ZrO2 in P42/nmc
functional: HSE06
effective mass of electrons: 0.79 mₑ

Ag2SnAsSe2S2 in P1, 2 + 2 superlattice
functional: PET-OMAD-S (machine-learned potential)
ΔE_f: -0.18 eV per atom

GaCo2Ge in No. 225
functional: MACE-MPA-0 (machine-learned potential)
volume per atom: 11.9 A^3/atom

Fe2CoNi4W in P4/mmm, 1 + 1 superlattice
functional: PET-OMat-S (machine-learned potential)
Voigt–Reuss–Hill shear modulus: 94.96 GPa
polycrystalline Young's modulus (Hill): 243.9 GPa
elastic constant C11: 248.6 GPa
elastic constant C12: 160.8 GPa
elastic constant C13: 145.6 GPa
elastic constant C33: 297.3 GPa

ordered CaGe0.5Si0.5N2 in No. 82
functional: r2SCAN
remark: doubtful
m_h* (harmonic average over directions): 1.090 mₑ

ordered ScAs0.5Sb0.5 in No. 166
functional: HSE06
DOS within ~0.4 eV of E_F: 0.126 states/eV per atom

CuLiSr2P2 in No. 25, (1,1) superlattice
functional: HSE12
theoretical bandgap energy: 0.81 eV

TaYS4 in No. 10
functional: HSE06+D3
theoretical bandgap energy: 1.03 eV

ordered Sc0.5Ga0.5N in No. 26
functional: HSE06
strong optical absorption onset E_onset at 10 μm⁻¹: 4.711 eV
reflectance at 589 nm: 18.46 %
589 nm refractive index: 2.506
extinction coefficient k at 589 nm: 0.000
193 nm refractive index: 3.348
extinction coefficient k at 193 nm: 1.996

AuCuNi4 in No. 164, (1,1) superlattice
functional: PBEsol+DMFT
theoretical bandgap energy: 0.00 eV

ordered Ba0.5Sr0.5Mg0.5Zn0.5Si in No. 25, (1,1) superlattice
functional: PBEsol
volume per atom: 24.8 A^3/atom

AgCuCs3I in No. 123, (1,1) superlattice
functional: MACE-MPA-0 (machine-learned potential)
bulk modulus B_0: 9 GPa

ordered Ba0.5Sr0.5Se2Te in No. 81, (1,1) superlattice
functional: HSE06
volume per atom: 28.8 A^3/atom

Bi2InCu2Ag in No. 115
functional: SCAN
remark: doubtful: it includes the strain energy of another functional's geometry
ΔE_f: 0.10 eV per atom

wurtzite germanium carbide in No. 186
functional: G0W0+BSE
RI at 589 nm (incl. excitons): 2.956

SrAuSnPb in C2/m, 2 + 2 superlattice
functional: PET-OMAD-S (machine-learned potential)
volume per atom: 28.4 A^3/atom

UAsSe in No. 129
functional: PBEsol
DOS within ~0.4 eV of E_F: 1.817 states/eV per atom
spin polarization near the Fermi level: 78.57 %
highest spin magnetic moment among all atomic sites: 1.975 μB
experiment: ordered moment 1.36 μB (for U, neutron diffraction)

MoTiCN in No. 164
functional: r2SCAN
theoretical bandgap energy: 0.00 eV

VBi2SbO8 in No. 82, (1,1) superlattice
functional: r2SCAN
volume per atom: 13.2 A^3/atom

Zn2IrRuMg2 in No. 38, (1,1) superlattice
functional: LDA
theoretical bandgap energy: 0.00 eV

Cd3Mg3SeSTe4 in No. 8, (1,1) superlattice
functional: r2SCAN
effective mass of electrons: 0.16 mₑ

ordered Hf0.5Ti0.5S2 in No. 164, (3,3) superlattice
functional: r2SCAN+D3(BJ)
volume per atom: 20.8 A^3/atom

indium antimonide in No. 129
functional: r2SCAN
remark: doubtful: it relaxed to a cell whose proportions differ from the given one's by over 8%
DOS within ~0.4 eV of E_F: 0.329 states/eV per atom

cubic boron arsenide in No. 216
functional: LDA
strong optical absorption onset E_onset at 10 μm⁻¹: 3.355 eV
reflectance at 589 nm: 30.07 %
589 nm refractive index: 3.429
extinction coefficient k at 589 nm: 0.000
193 nm refractive index: 2.291
extinction coefficient k at 193 nm: 3.317
experiment: refractive index 3.04 (zincblende, at 908 nm)